First-principles data

At the GFN1-xTB (tight binding) level, Sn<sub>2</sub>SiGe<sub>3</sub> (#156) shows a mean atomic volume of 26 Å3/atom.
At the PET-MAD-S 1.6 (machine-learned potential) level, a two-dimensional crystal of WVS2Se2 (uniaxially strained in-plane by +2%, normal to a shortest lattice vector) shows a ΔE vs. the undeformed cell of 3.599 meV atom⁻¹ and an in-plane uniaxial stress (+ tensile, − compressive) of 1.872 N/m.